ordered Si0.5Ge0.25Sn0.25 (100) surface (Fmm2), d_slab = 12.1 Å, hydrogen termination | HISS | computed bandgap: 1.30 eV